GaAlP2 in R3m, at 1.5 GPa / GGA-PBEsol / directionally averaged hole effective mass (harmonic mean): 0.268 m0
monoclinic Bi3 In1 Se1 Te5 in Cm, no. 8 / r²SCAN (remark: doubtful) / directionally averaged hole effective mass (harmonic mean): 0.559 m0
trigonal Au1 Ni2 Pt1 Si2 in P3m1, no. 156 / GGA-PBE / V/N: 14.2 A^3/atom
rhombohedral ordered Hf$_{0.6}$Ti$_{0.4}$N in R$\bar{3}$m, no. 166, -0.75% (0001) biaxial strain / GGA-PBEsol / lattice parameter along the a axis: 3.084 Å / unit-cell edge length c: 38.09 Å / calculated density: 11.13 g/cc / avg. NN distance r$_{NN}$: 2.177 Å / shortest N–neighbor distance in the first coordination shell: 2.126 Å / maximum first-shell N–neighbour separation r$_{max}$: 2.228 Å
trigonal Al3 As5 Ga3 Sb1 in P3m1, no. 156, +3% biaxial strain in (10$\bar{1}$0), no Poisson relaxation / GGA-PBE / calculated energy gap: 0.00 eV
K2AgInF6 in Fm-3m / MACE-MPA-0+D3(BJ) (machine-learned potential) / V/N: 18.1 A^3/atom
Cu2MnSnO4 in I-42m / LDA / net spin moment: 0.57 μB per atom
tetragonal SrHfO3 in I4/mcm / GGA-PBE (remark: doubtful) / directionally averaged hole effective mass (harmonic mean): 2.592 m0
orthorhombic Cd1 S2 Te1 Zn2 in Imm2, no. 44 / MACE-MPA-0 (machine-learned potential) / V/N: 24.9 A^3/atom
rhombohedral Ba2 Bi1 O6 Sb1 in R$\bar{3}$, no. 148, -1.6% (10$\bar{1}$0) biaxial strain / MACE-MPA-0 (machine-learned potential) (remark: without LO-TO splitting) / maximum zone-center phonon frequency (no LO-TO splitting): 679 1/cm
monoclinic Cd1 O6 Si2 Sn1 in C2/c, no. 15 / SevenNet-l3i5 (machine-learned potential) / bulk modulus K: 87 GPa
Bi2 Sb2 Se3 Te3, freestanding sheet, -0.8% in-plane biaxial strain / GGA-PBEsol / EA: 4.87 eV